Q: What does r2SCAN ΔSCF on HSE06 geometries give for an Al atom (bonded to 4 O at 1.72 to 1.80 Å; 1.5 Å into the amorphous Al2O3 from the interface) in a stack of Al2O3-covered In0.5Ga0.5As(110) (remark: atoms' shifts narrowly missed their lab check; one small model of the interface; the alloy is an ordered stand-in; the frozen core made Al's shifts 12% off in test molecules)?
A: The Al 2p core-level shift with respect to the mean binding energy in the a-Al2O3 interior is -0.72 eV.